Simulation summary

| compound | symmetry | case | method | remark | result |
|---|---|---|---|---|---|
| TiH(NH2)F* dissociation to Ti(NH2)F* + H* on the TiN(100) surface exposing both N and Ti | - | - | RPBE//rev-vdW-DF2 | - | transition-state energy relative to the adsorbed reactant 1.21 eV |
| [SnF(OH)2]− in water | - | trigonal pyramidal, spin multiplicity 1 | B3LYP-D4/C-PCM with no outer waters | - | Sn–F bond length 2.110 Å; d(Sn–OH) 2.110 Å |
| bixbyite In2O3 | Ia-3, cubic | O self-interstitial complexed with a Hf dopant on an In site, charge -1, on the In site with 6 O at 2.13 to 2.23 Å, atom: Hf with 7 O at 2.02 to 2.34 Å, part of the defect | r2SCAN ΔSCF | such values missed their lab check, which had only other elements; the frozen core may make Hf's shifts 10 to 20% too large | Hf 4f XPS chemical shift vs. Hf on the In site (q = +1) -1.09 eV; initial-state contribution to the Hf 4f core-level shift relative to substitutional Hf on the In site in charge state +1 -1.08 eV; final-state component of the Hf 4f CLS (vs. Hf_In with q = +1) -0.01 eV |
| amorphous mixed oxide of indium, gallium and zinc in the atomic proportions 4:2:3 | - | In atom (bonded to 4 O at 2.04 to 2.15 Å), sample 4, generated by quenching, no defect introduced | r2SCAN with semicore states | such values missed their lab check, which had only other elements; a learned potential made the glass | ¹¹⁵In nuclear quadrupole coupling constant (C_Q) -230 MHz |
| V_O in a-In-Zn-O (In:Zn = 1:2) | - | N = 156 atoms, sample 4, EF − E_CBM = 0, with respect to ½O2 | HSE06 (relaxed in HSE06) | a learned potential made the glass; not checked against measurements | formation plus migration energy for long-range diffusion, from the lowest-energy site, charge state +2 2.54 eV |
| α-cristobalite SiO2 (101) with silanol number αOH = 4.9 nm⁻² (single silanols) | - | O atom (in C4H12NO3Si; bonded to C and O; accepting an H bond from O) of the adsorbed product of the step O-SiMe2(NMe2)* + O3 → O-SiMe(NMe2)(CH2-OOOH)* (earlier: SiMe2(NMe2)2 binds at O-H and loses NMe2 as HNMe2), surface coverage 0.61 nm⁻² | PBEsol ΔSCF on r2SCAN+rVV10 geometries | its lab check passed, but had no case like this; the product may have lower forms | oxygen 1s ionisation energy referred to the adsorbate-free surface's vacuum level after calibration against a single measured line 539.31 eV; O 1s core-level shift with respect to the substrate line 1.37 eV |
| gas-phase dissociative electron attachment e⁻ + TiCl3(OEt) → TiCl2(OEt)⁻ + Cl | - | - | PBE0-D3(BJ)//ωB97X-D3(BJ) | not checked against measurements | thermochemical onset at 0 K 2.67 eV |
| nonstoichiometric wurtzite-type ZnO in which 6.25% of the oxygen positions are left empty and uncompensated | - | no external stress, supercell composition Zn48O45, one polar domain | r2SCAN+rVV10 | - | clamped-ion piezoelectric constant e33 -0.69 C/m²; piezoelectric tensor component e33, internal-displacement contribution 1.90 C/m²; clamped-ion component C33 of the elastic tensor 307 GPa |
| H_i near the a-HfO2/a-InGa3Zn2O8 interface | - | within amorphous InGa3Zn2O8, 0.6 Å off interface 2, attached to 1 O in charge state q = +1, to 1 Ga and 1 Hf in charge state q = -1 | HISS | one site in one model; the same calculation in HSE06 missed its lab check | Hubbard U of the defect level, U_eff, with q = 0 as the middle charge state -4.55 eV |
| amorphous Si3N4 with F and NH surface densities of 4.3 and 4.3 nm⁻², respectively | - | etch step (*N)3SiF + HF(g) + H2O(g) → (*N)2SiF2 + *NH + H2O(g) (HF breaking the Si-N back bond, with H2O as the proton's relay), site: Si, initial bonds: F 1.58 Å, N 1.73 Å, N 1.77 Å, N 1.80 Å, bond broken: 1.77 Å, cell area: 1.16 nm² | transition-state theory on HSE06-D3(BJ)//r2SCAN+rVV10 | r2SCAN+rVV10 missed its lab check on barriers; its edge-sharing tetrahedra may be unusually reactive; one patch of a glass that a learned potential made; one site of one small amorphous model; the surface is metastable, as it has a lower form | log10 of the rate constant in s⁻¹ for reaction from the adsorbed state at 25 °C -9.1; log10 of the rate constant in s⁻¹ for reaction from the adsorbed state at 250 °C -0.3; log10 of the rate constant in s⁻¹ for reaction from the adsorbed state at 600 °C 4.3 |
| Cl at the fcc Ir Σ5 (210)[001] symmetric tilt GB | - | 1 solute atom per 0.83 nm² | r²SCAN | not checked against measurements; the fracture surfaces are metastable | solute energy at the most stable free-surface site on either side of the fracture, relative to substitutional solution in bulk Ir (negative = segregates) -7.25 eV |
| amorphous InGaZnO4 | - | O atom (neighbours Zn at 1.85 Å (which has 3 O), Ga at 1.92 Å (4 O), Zn at 2.14 Å (4 O), In at 2.41 Å (6 O); 1.92 Å from the defect) at an O vacancy (charge +2; the missing O was bonded to 1 Ga and 2 Zn; nearest metals Zn at 2.0 Å, Zn at 2.0 Å, Ga at 2.6 Å, Ga at 2.9 Å and In at 3.7 Å) | LAK on r2SCAN geometries | such values missed their lab check; a learned potential made the glass; includes a lasting rearrangement of the glass | C_Q(¹⁷O) -3.63 MHz; EFG asymmetry parameter η 0.69 |
| zinc-blende GaAs | - | C dopant on a Ga site, defect charge +1, carrier-phonon scattering not included | r2SCAN + T-matrix and Boltzmann transport | this method missed its lab check on dopants that give free carriers; the defect's scattering is probably a little low | 300 K lattice thermal conductivity at a defect density of 1E17 cm-3 42.5 W/mK; 300 K lattice thermal conductivity at a defect density of 1E18 cm-3 42.3 W/mK; lattice thermal conductivity (LTC) with 1 × 10^19 defects/cm^3 at T = 300 K 40.1 W/mK; lattice heat conductivity for 1 × 10²⁰ defects per cubic centimetre at 300 K 29.8 W/mK; κ_lat(300 K) at a defect concentration of 1×10²¹ cm⁻³ 15.1 W/mK |
| F on O's site in amorphous Ga-Zn oxide (Ga:Zn = 1:5) | - | at an O site originally bonded to Zn at 1.93 Å, Zn at 1.95 Å, Zn at 1.95 Å, Zn at 2.02 Å, Fermi level at the conduction band minimum, against ½F2 and ½O2 | HISS | a learned potential made the glass; not checked against measurements; one site in one model | defect formation energy, q = +1 0.31 eV |
| gas-phase reaction GeMe(NH2)3 → Ge(NH2)3 + Me | - | - | PBE0-D3(BJ) | - | bond dissociation enthalpy at 298 K 313.5 kJ mol⁻¹; ΔrS(298 K, 1 bar) 157 J/(mol K) |
| amorphous Al2O3 film surface with an areal OH density of 7.2/nm² | - | reaction HexSH → C6H13S* + H* (by S-H scission; HexSH = hexanethiol), surface cell area 1.11 nm² | r2SCAN+rVV10 | not checked against measurements; one patch of a glass that a learned potential made; the slab has a lower form | final-state energy with products adsorbed, relative to reactants at infinite separation -0.77 eV |
| Sb on a Si site at the Σ5 (310)[001] symmetric tilt grain boundary of CaF2-type NiSi2 | - | most energetically favourable site, 1 impurity atom per 0.92 nm² | r²SCAN | - | shortest Sb-Ni distance from the solute 2.50 Å; shortest Sb-Si distance from the solute 2.73 Å; Bader charge on the Sb solute atom 0.29 e; volume of the Voronoi polyhedron around the Sb solute 18.2 Å3 |
| the reaction cyclo[CCHCHCHCHCH]* → CHCHCHCHCHC* on Al-terminated γ-TiAl(110) | - | - | rev-vdW-DF2 | this method missed its lab check | transition-state energy relative to the adsorbed reactant 0.57 eV |
| WSi2 | I4/mmm | interstitial N | RPBE | not checked against measurements | relative formation energy of N (most stable site = 0) under extreme W-rich conditions, at which a native defect forms at no energy cost 1.15 eV; relative formation energy of N (most stable site = 0) under extreme Si-rich conditions, at which a native defect forms at no energy cost 2.14 eV; E_f − E_f,min for N sites at mid-range chemical potentials 0.00 eV |
| gas-phase dissociative ionization e⁻ + n-C5H12 → nBu⁺ (rearranged) + CH3 + 2 e⁻ | - | parent molecule: pentane | PBE0-D3(BJ)//ωB97X-D3(BJ) | - | thermochemical onset at 0 K 10.71 eV |
| ligand exchange reaction [Ga(H2O)6]³⁺ + C3H6NO2⁻ → [Ga(C3H7NO2)(OH)(H2O)4]²⁺ + H2O in water | - | ligand, in any protonation state: β-alaninate | PBE0-D3(BJ)/SMD//B3LYP-D4 with no outer waters | the same calculation in ωB97M-V/SMD missed its lab check; the method's mean absolute error on like measurements is 8.8 log units | log K for binding at 25 °C 23.8 |
| Ti(N(CH3)2)4 adsorbed on Si-terminated C54-TiSi2(111) precovered with 8.8 Si per nm² | - | supercell area of 1.82 nm² | r2SCAN+rVV10//rev-vdW-DF2 | the same calculation in rev-vdW-DF2 missed its lab check on clean surfaces; the search may have missed a lower arrangement of the layer | ΔE_ads (negative for stable adsorption) -1.89 eV |
| reaction Al(Me-amd)* → Al* + Me-amd* on Al/Sc-terminated Al3Sc(111) | - | Me-amd: N,N'-dimethylacetamidinate | r2SCAN+rVV10//rev-vdW-DF2 | this method puts whole depositions too far uphill | reaction energy with each species adsorbed separately -0.04 eV |
| amorphous mixed oxide of indium, gallium and zinc in the atomic proportions 1:4:1 | - | Ga atom (with a share of the trapped electrons; neighbours O at 1.90, 1.90 and 1.91 Å; nearest metal Ga at 2.46 Å; 1.57 Å from the defect) at an O vacancy (charge 0; the missing O was bonded to 1 In and 2 Ga; nearest metals Ga at 1.3 Å, Ga at 1.6 Å, In at 2.2 Å, In at 3.4 Å and Ga at 3.4 Å) | LAK on r2SCAN geometries | such values missed their lab check; a learned potential made the glass; the sign means little, as η is near 1 | ⁷¹Ga QCC (C_Q) 19.7 MHz; EFG asymmetry parameter η 0.92 |